{"formula": "orthorhombic Mg2AgGa3", "sg": "No. 69", "xc": "r2SCAN meta-GGA", "energy of formation [eV/atom]": -0.12}